Formula; System; Method; Remark; Armchair-direction polar displacement of the metals at reaction coordinate s = 0.07 Å [Å]; Armchair-direction polar displacement of the metals at reaction coordinate s = 0.18 Å [Å]; Armchair-direction polar displacement of the metals at reaction coordinate s = 0.25 Å [Å]; Armchair-direction polar displacement of the metals at reaction coordinate s = 0.35 Å [Å]; Armchair-direction polar displacement of the metals at reaction coordinate s = 0.43 Å [Å]; Armchair-direction polar displacement of the metals at reaction coordinate s = 0.53 Å [Å]
SnS-type SnSiSeTe monolayer with an upper Si–Te sublayer and a lower Sn–Se sublayer; uniform polarization reversal at fixed lattice, s is the path length over all atoms; r²SCAN+rVV10; not checked against measurements; 0.36; 0.29; 0.24; 0.16; 0.09; 0.00